First-principles data

AuAl(100) (P4/nmm, #129), 10.6 Å film / vdW-DF-cx / work function: 4.33 eV